Simulation summary

- non-crystalline InGaZnO4 formed by cooling at 3 kelvin per picosecond, In atom (with a share of the trapped electrons; neighbours O at 2.07, 2.15, 2.25 and 2.35 Å; nearest metal In at 2.80 Å; 2.66 Å from the defect) at interstitial H (charge -1; as a hydroxyl; nearest metals Ga at 2.4 Å, Ga at 2.5 Å, Zn at 2.5 Å, Ga at 2.6 Å and In at 2.7 Å): HSE06 ΔSCF on r²SCAN geometries (remark: not checked against measurements; a learned potential made the glass; metals trap two of the electrons, and in HSE06 such forms are almost never as stable as charge +1; includes a lasting rearrangement of the glass; without the cell's charged background, about 0.2 eV higher per unit of positive charge) In 3d chemical shift in binding energy, referenced to the average of all In sites in the defect-free film -0.37 eV